DFT results

- InS monolayer with the GaSe structure on polar monolayer Ga2Se3 with the α-In2Se3 structure, 1×1 on 1×1 cells, the polar layer strained to fit, as the polar layer's dipole switches from away from GaSe-type InS to toward it: rev-vdW-DF2 with spin-orbit coupling (remark: not checked against measurements) change in the mean electrostatic potential at GaSe-type InS's atoms relative to the polar layer's 0.946 V
- entrance-channel complex of the gas-phase AlCl3 + HBr → AlBrCl2 + HCl protolysis, S = 0: ωB97X-D3(BJ) H-Cl distance (bond that the reaction forms) 3.57 Å, H-Cl Mayer bond order (bond that the reaction forms) 0.00
- slab model of the tetragonal HfO2 (100) surface (P42/nmc, free-standing, 8 cation layers), indexing cell: 3.6 × 3.6 × 5.2 Å, supercell: 2×1, surfaces: bare: r2SCAN+rVV10 (remark: not checked against measurements; it may have no barrier to the lower form; only metastable) effective coordination number in cation layer 1 (counted from the face with the higher vacuum level) 4.6, effective coordination number in cation layer 2 (counted from the face with the higher vacuum level) 6.5, effective coordination number in cation layer 3 (counted from the face with the higher vacuum level) 6.5, effective coordination number in cation layer 4 (counted from the face with the higher vacuum level) 6.7, effective coordination number in cation layer 5 (counted from the face with the higher vacuum level) 6.6, effective coordination number in cation layer 6 (counted from the face with the higher vacuum level) 6.9
- aqueous Zr(OH)2F-OZr(OH)3 + HF reaction (Zr–O cleavage, ZrO2 cluster model), extra explicit waters: 3, etchant: 1 M, path: new group binds to the metal first: ωB97M-V/SMD//B3LYP-D4 (remark: this method missed its lab check; the change with temperature is unreliable; the metal has fewer neighbors than in many solids, so may react far more easily than its film; the metal may hold too few waters; ωB97M-V's barriers on metals are below measured ones; forms with a further bridge, which can be much lower, were left out) Gibbs energy barrier at 80 °C (largest rise from the reactants or any minimum reached first) 61.6 kJ/mol, log10 of the Eyring rate per bond in s⁻¹ (80 °C, 1 mol/L of etchant) 3.7